DFT results

1. Si(001)-(2×1):Cl surface with SB steps of the rebonded type, bare only at the reaction site, reaction CH3* + H* → CH4(g) (recombinative desorption) at two neighbouring rebonded atoms at a step's foot (Si-CH3 and Si-H), 4.73 nm² cell: transition-state theory on HSE06-D3(BJ)//r²SCAN+rVV10 with a CCSD(T) cluster correction (remark: r2SCAN+rVV10 missed its lab check on barriers; a state with two lone dangling bonds may have a lower, spin-polarized form) log10[k(400 °C)/s⁻¹] -10.8, log10[k(600 °C)/s⁻¹] -5.2, log10[k(800 °C)/s⁻¹] -1.8, log10[k(1000 °C)/s⁻¹] 0.6